According to DD-PBE0 on HSE06 geometries, As on Hf's site in monoclinic HfO2 [P21/c] (charge -2, spin 1/2, about C1 symmetry, nucleus: O with 3 Hf at 2.05 to 2.14 Å, 2.37 Å from the atom with the most spin) (remark: this charge is never the stable one) has an isotropic ¹⁷O hyperfine coupling a of -26.2 MHz, an axial ¹⁷O hyperfine coupling b (A∥ = a + 2b) of -5.27 MHz, a quadrupole coupling eQVzz/h of ¹⁷O of 0.84 MHz and a net spin on the atom (in its Voronoi cell) of 0.045 electrons.
At the r2SCAN on HSE06 geometries level, an interstitial Cu atom in alpha-quartz SiO$_{2}$ [P3$_{2}$21, no. 154] (charge +2, spin 1/2, about C1 symmetry, nucleus: O with 2 Si at 1.68 to 1.69 Å and 1 Cu at 1.89 Å, 1.89 Å from the atom with the most spin, mean of 2 alike) (remark: in a test radical the isotropic part was over 25% off the all-electron value) shows an isotropic ¹⁷O hyperfine coupling a of -30.5 MHz and an axial ¹⁷O hyperfine coupling b (A∥ = a + 2b) of -13.1 MHz.
At the PBEsol on HSE06 geometries level, the complex formed by N replacing O and C replacing Al in sapphire (Al$_{2}$O$_{3}$) (charge +1, spin 1/2, about C1 symmetry, nucleus: O with 3 Al at 1.80 to 1.93 Å, 2.49 Å from the atom with the most spin) (remark: this charge is never the stable one) shows an isotropic ¹⁷O hyperfine coupling a of -28.7 MHz, an axial ¹⁷O hyperfine coupling b (A∥ = a + 2b) of -41.6 MHz, a quadrupole coupling eQVzz/h of ¹⁷O of 1.97 MHz and a net spin on the atom (in its Voronoi cell) of 0.264 electrons.